{"formula": "RuNi3", "sg": "I4/mmm", "xc": "r2SCAN", "volume [Å³ per atom]": 11.2}
{"formula": "ordered In₀.₂₅Ga₀.₇₅As₀.₅Sb₀.₅", "sg": "Amm2", "case": "at 8 GPa", "xc": "PBEsol", "volume [Å³ per atom]": 24.1}
{"formula": "Y₃As₂Bi", "sg": "P3̄m1", "case": "biaxial ε_∥ = -1.6%, (0001) plane", "xc": "r2SCAN", "volume [Å³ per atom]": 26.3}
{"formula": "Ca2Al2O5", "sg": "Fmmm", "xc": "SevenNet-l3i5 (machine-learned potential)", "volume [Å³ per atom]": 11.7}